Calculated properties

formula & symmetry & system & method & result \\
\hline
LiBC2N4 & I-42d & - & r2SCAN+rVV10 & theoretical least direct gap 4.43 eV \\
Li$_{9}$Fe$_{5}$O$_{14}$ & P$\bar{1}$ & double counting: fixed, kelvin: 600 & PBEsol+DMFT at 600 K with a fixed double counting & magnetic ions' share of the states at the poorer edge of the gap by DMFT, taken as 0 if there is no gap or a wide band sets it 0.0 % \\